Computed values

- Au3Rb2FrSb2 in R-3m, rhombohedral: r2SCAN+rVV10 in-plane electron effective mass m*_ab 0.25 m_0, electron m* (∥ c) 0.50 m_0